C₁₀H₄Br₂N₄S₄ in P2₁/c / r²SCAN+rVV10 shifted to the HSE06 gap / refractive index at 589 nm in a direction 50° from the a axis: 2.10 / nb(589 nm): 2.56 / refractive index at 589 nm at 32° to the c axis: 2.59
PbInI₂Cl in Cmcm / r²SCAN shifted to the HSE06 gap with spin–orbit coupling / refractive index at 589 nm for light polarized along a: 3.20 / nb(589 nm): 3.05 / nc(589 nm): 2.67
C₇H₈BBrO₃ in P1̄ / r²SCAN+rVV10 shifted to the HSE06 gap / principal refractive index at 589 nm (31° from b): 1.52 / refractive index at 589 nm in a direction 32° from the a axis: 1.84 / refractive index at 589 nm at 44° to the c axis: 1.96
Sr₂CuO₂I in R3̄m / r²SCAN shifted to the HSE06 gap / ordinary-ray index of refraction at a wavelength of 589 nm: 1.97 / nc(589 nm): 1.92
BiRuF₆ in R3̄ / r²SCAN shifted to the HSE06 gap / ordinary-ray index of refraction at a wavelength of 589 nm: 1.75 / nc(589 nm): 1.77
LiCuNp₂O₂Se₂ in P4̄m2 / r²SCAN shifted to the HSE06 gap / ordinary-ray index of refraction at a wavelength of 589 nm: 2.94 / nc(589 nm): 2.73
PuSe₂Br₂ in P1̄ / r²SCAN+rVV10 shifted to the HSE06 gap / refractive index at 589 nm in a direction 27° from the a axis: 2.12 / principal refractive index at 589 nm (28° from b): 1.91 / refractive index at 589 nm at 51° to the c axis: 2.38
Y₂VO₄(PO₄) in I4̄m2 / r²SCAN shifted to the HSE06 gap / ordinary-ray index of refraction at a wavelength of 589 nm: 1.87 / nc(589 nm): 2.01